At the WC level, Pd3Ru2PtSi3 (space group Amm2) shows a theoretical band gap of 0.0 eV.